Computed values

1. reaction CoCp2(g) + SiCl4(g) + 3 H2(g) → CoSi(s) + 2 CpH(g) + 4 HCl(g): r2SCAN+rVV10//rev-vdW-DF2 (remark: this method missed its lab check, putting depositions too far uphill) reaction energy without zero-point or thermal corrections 1.85 eV, free energy of reaction, ΔGr, at 200 °C and a partial pressure of 1 bar for each gas 1.10 eV, free energy of reaction, ΔGr, at 300 °C and a partial pressure of 1 bar for each gas 0.91 eV, free energy of reaction, ΔGr, at 400 °C and a partial pressure of 1 bar for each gas 0.73 eV